Computed values

1. Cu2Ti3 in I4/mmm, No. 139, at 8 GPa: r2SCAN density of states within about 0.2 eV of the Fermi level 0.965 states/eV per atom
2. CuIrNbPt in Pmmm, No. 47: HSE03 density of states within about 0.2 eV of the Fermi level 0.711 states/eV per atom, mean Fermi velocity 3.792 10⁵ m/s
3. L12 NbRu3 in Pm-3m: SCAN+rVV10 density of states within about 0.2 eV of the Fermi level 0.991 states/eV per atom, mean Fermi velocity 5.264 10⁵ m/s
4. Zr2In in P63/mmc: GAM density of states within about 0.2 eV of the Fermi level 1.147 states/eV per atom, shear modulus (Hill average) 58.95 GPa, Young's modulus (Hill average) 147.7 GPa, elastic constant C11 189.2 GPa, elastic constant C12 83.39 GPa, elastic constant C13 34.51 GPa
5. AlGa4N3Sb2 in R3m, No. 160: r2SCAN (remark: doubtful) density of states within about 0.2 eV of the Fermi level 0.147 states/eV per atom
6. CoMn in Pmma, No. 51, -0.5% biaxial strain in the (001) plane: HSE06 density of states within about 0.2 eV of the Fermi level 0.428 states/eV per atom, mean Fermi velocity 5.782 10⁵ m/s, energy relative to the unstrained cell 1.009 meV/atom, mean in-plane stress, positive in tension -3.497 GPa
7. BCo in Cmcm, No. 63: LDA density of states within about 0.2 eV of the Fermi level 0.340 states/eV per atom, mean Fermi velocity 3.317 10⁵ m/s
8. CaCd3 in Pm-3m: HSEsol density of states within about 0.2 eV of the Fermi level 0.476 states/eV per atom, mean Fermi velocity 9.057 10⁵ m/s
9. HfTiMnRh in P4mm: MS-PBEl density of states within about 0.2 eV of the Fermi level 0.233 states/eV per atom, mean Fermi velocity 3.937 10⁵ m/s
10. PbSe3SnTl2 in Cm, No. 8, on the lattice of Tl2SnPbS3: LDA density of states within about 0.2 eV of the Fermi level 0.073 states/eV per atom
11. IrMo3 in Pm-3n, No. 223, -2% uniaxial strain along [111]: TPSS density of states within about 0.2 eV of the Fermi level 1.135 states/eV per atom
12. ordered SrLiSi0.5Ge0.5 in P4mm, No. 99: r2SCAN density of states within about 0.2 eV of the Fermi level 0.605 states/eV per atom
13. orthorhombic BW, -0.5% uniaxial strain along [001]: PBEsol density of states within about 0.2 eV of the Fermi level 0.398 states/eV per atom, mean Fermi velocity 6.720 10⁵ m/s, energy relative to the unstrained cell 0.315 meV/atom, uniaxial stress, positive in tension -2.124 GPa
14. Al6ScZr2 in P6/mmm, No. 191, on the lattice of ScZr2Ga6: HISS density of states within about 0.2 eV of the Fermi level 0.316 states/eV per atom
15. As2BaHfRu in I-4m2, No. 119, on the lattice of BaTaRuAs2: PBEsol density of states within about 0.2 eV of the Fermi level 0.516 states/eV per atom, Drude plasma energy (mean over directions) 3.454 eV, Drude plasma energy (in the basal plane) 4.038 eV, Drude plasma energy (along c) 1.780 eV, resistivity times mean free path, ρλ (mean over directions) 19.14 10⁻¹⁶ Ω m², resistivity times mean free path, ρλ (in the basal plane) 14.19 10⁻¹⁶ Ω m²
16. CsNaMoCl6 in P312, +2.4% biaxial strain in the (0001) plane: LDA density of states within about 0.2 eV of the Fermi level 0.835 states/eV per atom, spin polarisation near the Fermi level 100 %, largest spin moment on one atom 1.818 μB
17. ordered HfZr0.5Ti0.5N in Amm2, No. 38: r2SCAN+D3(BJ) density of states within about 0.2 eV of the Fermi level 0.407 states/eV per atom
18. IrLa2Ni in R3m, No. 160: r2SCAN+D3(BJ) density of states within about 0.2 eV of the Fermi level 0.923 states/eV per atom
19. FeMnS2 in P-4m2, No. 115: rVV10+SOC density of states within about 0.2 eV of the Fermi level 1.160 states/eV per atom, largest spin moment on one atom 0.978 μB, largest orbital moment on one atom, in size 0.025 μB
20. AlCuPd2 in Fm-3m, No. 225: LDA density of states within about 0.2 eV of the Fermi level 0.424 states/eV per atom, mean Fermi velocity 7.157 10⁵ m/s
21. NbTa4Ti in F-43m, No. 216: LDA (VWN) density of states within about 0.2 eV of the Fermi level 1.637 states/eV per atom
22. Y4PSb3 in Cmmm: mBEEF density of states within about 0.2 eV of the Fermi level 0.104 states/eV per atom
23. Sr2Al3Ge in R-3m: HSE06 density of states within about 0.2 eV of the Fermi level 0.334 states/eV per atom
24. MoNb6Pt in Pm-3, No. 200: r2SCAN density of states within about 0.2 eV of the Fermi level 0.948 states/eV per atom